Calculated properties

In5N2As3 (I-4m2) by PET-OMat-S (machine-learned potential) → K0 68 GPa